PET-OMat-S (machine-learned potential) gives GaCu8 (space group I4/mmm, no. 139) (+1% uniaxial strain along [001]) an average volume per atom of 12.2 Å³/atom.

HSE06 predicts that Ga2CuRh2MnTi2 (space group P-4m2, no. 115) has an average volume per atom of 13.5 Å³/atom.